Simulation summary

An F atom (bonded to Hf of the surface) of reacted CF2 (split into CF (on Hf and O) and F (on Hf)) on bare m-HfO2(-111) surface (coverage 0.76 per nm²) was studied in PBEsol ΔSCF on r²SCAN+rVV10 geometries (remark: not checked against measurements; other products may be lower), where its F 1s BE shift (reference: F attached to C in CF2 vapor) equals -6.54 eV.

The F-B pair (F(O)–B(Mg)) in MgO (charge 0, atom: F with 3 Mg at 1.86 to 1.98 Å, part of the defect) was studied in r²SCAN ΔSCF (remark: such values missed their lab check, which had only other elements), where its F 1s BE shift referenced to the fluorine-on-oxygen defect with charge +1 equals -2.05 eV, its initial-state term of ΔEB(F 1s) (reference: F on the O site, defect charge +1) equals -2.25 eV and its core-hole screening contribution to the F 1s binding-energy shift with respect to substitutional F_O with charge +1 equals 0.20 eV.

Within PBEsol ΔSCF on r²SCAN+rVV10 geometries, an F atom (bonded to C; one of 7 alike) of intact adsorbed octafluorocyclobutane on hydroxylated monoclinic ZrO2(-111), with 4.5 bridging OH per nm² (coverage 0.75 per nm²) (remark: not checked against measurements) is found to have a F 1s BE shift (reference: F attached to C in C4F8 vapor) of -0.59 eV.

Within HSE06 ΔSCF on r²SCAN+rVV10 geometries, an F atom (bonded to 3 La of the surface) of reacted F2 (split into 2 × F (on La)) on pristine (0001) facet of hexagonal-phase La2O3 (coverage 0.83 per nm²) (remark: not checked against measurements; other products may be lower; a little less sure, as it converged slowly) is found to have a BE(F 1s) − BE(F 1s, F bonded to F in F2 gas) of -8.71 eV.

Within PBEsol ΔSCF on r²SCAN geometries, Be on Si's site next to F on C's site in 4H-SiC (P63mc) (4H polytype, charge +1, on the C site with 4 Si at 1.89 Å and the Si site with 4 C at 1.89 to 1.90 Å, atom: F with 2 Si at 1.91 to 1.92 Å, part of the defect) (remark: such values missed their lab check, which had only other elements) is found to have a F 1s BE shift referenced to the fluorine-on-carbon defect with charge +1 of 0.20 eV.

Within PBEsol ΔSCF on r²SCAN+rVV10 geometries, an F atom (bonded to C; one of 6 alike) of intact adsorbed hexafluoroacetylacetone (enol) on bare Si0.5Ge0.5(100) slab with surface dimers buckled in a p(2 × 2) pattern (coverage 0.82 per nm²) (remark: not checked against measurements; one random arrangement of the alloy) is found to have a ΔEB(F 1s) vs. F bonded to C in gas-phase Hhfac, mean of 6 alike atoms of -1.59 eV.

Within PBEsol ΔSCF on r²SCAN+rVV10 geometries, an F atom (bonded to Ti of the surface; one of 2 alike) of reacted XeF2 (split into Xe (with no bond to the surface) and 2 × F (on Ti)) on TiN(111), with a full layer of NH in the places of the next N (coverage 1.08 per nm²) (remark: not checked against measurements; an idealized termination; other products may be lower) is found to have a BE(F 1s) + Φ(adsorbate-free surface) − BE(F 1s, F bonded to Xe in XeF2 gas) of -5.03 eV.

An F atom (bonded to C of the surface) of reacted ClF3 (split into ClF (with no bond to the surface), CH3F (with CH3 from the slab, with no bond to the surface) and F (on Si)) on CH3-terminated amorphous SiO2 (4.1 Si-CH3 nm⁻²) (coverage 0.69 per nm²) was studied in r²SCAN ΔSCF on r²SCAN+rVV10 geometries (remark: not checked against measurements; one small patch, and a learned potential made the glass; other products may be lower), where its F 1s core-level shift vs. the mean of the 3 F atoms bonded to Cl in gas-phase ClF3 equals -1.97 eV, its initial-state effect on the fluorine 1s binding-energy shift with respect to F bound to Cl in gas-phase ClF3, an average over 3 such atoms equals -2.10 eV and its final-state part of the F 1s XPS binding-energy shift relative to F bonded to Cl in isolated ClF3, mean over 3 such atoms equals 0.13 eV.

An F atom (bonded to Si of the surface; one of 2 alike) of reacted WF6 (split into F4W (on N) and 2 × F (on Si)) on clean β-Si3N4(10-10) slab (coverage 0.76 per nm²) was studied in HSE06 ΔSCF on r²SCAN+rVV10 geometries (remark: not checked against measurements; other products may be lower), where its F 1s BE shift (reference: F attached to W in WF6 vapor) equals -1.42 eV.

Within r²SCAN ΔSCF on r²SCAN+rVV10 geometries, an F atom (bonded to C; F-C 1.38 Å; one of 4 alike) of intact adsorbed hexafluorobutadiene on clean (111) surface of aluminum (coverage 0.91 per nm²) (remark: not checked against measurements; at best metastable, as a reacted form is lower) is found to have a ΔEB(F 1s) + Φ(adsorbate-free surface), relative to gaseous C4F6 F bonded to C at 1.31 Å of -4.87 eV, an initial-state part of the F 1s shift (relative to F bonded to C in gaseous C4F6, F-C 1.31 Å, after adding the adsorbate-free surface's work function) of -2.27 eV and a final-state (screening) part of the F 1s shift (relative to F bonded to C in gaseous C4F6, F-C 1.31 Å, after adding the adsorbate-free surface's work function) of -2.60 eV.

Within r²SCAN ΔSCF on r²SCAN+rVV10 geometries, an F atom (bonded to Ir of the surface; one of 3 alike) of reacted ClF3 (split into Cl (on Ir) and 3 × F (on Ir)) on Ir(111)-(2×2) with 0.25 ML of O in fcc sites (coverage 0.98 per nm²) (remark: not checked against measurements; other products may be lower) is found to have a ΔEB(F 1s) + Φ(adsorbate-free surface), relative to the average over 3 F bonded to Cl in gaseous ClF3 of -5.63 eV, an initial-state part of the F 1s shift (relative to F bonded to Cl in gaseous ClF3, a mean over 3 such atoms, after adding the adsorbate-free surface's work function) of -2.27 eV and a final-state (screening) part of the F 1s shift (relative to F bonded to Cl in gaseous ClF3, a mean over 3 such atoms, after adding the adsorbate-free surface's work function) of -3.36 eV.

Within HSE06 ΔSCF on r²SCAN+rVV10 geometries, an F atom (in a molecule with no bond to the surface; bonded to C; one of 6 alike) of intact adsorbed hexafluoroacetylacetone (enol) on α-Al2O3 (0001) (hydroxylated, bridging OH: 15.3 nm⁻²) (coverage 0.73 per nm²) (remark: not checked against measurements; at best metastable, as a reacted form is lower; less sure, as electrons probably drifted into a level that the hole pulls down) is found to have a ΔEB(F 1s) vs. F bonded to C in gas-phase Hhfac, mean of 6 alike atoms of -0.97 eV.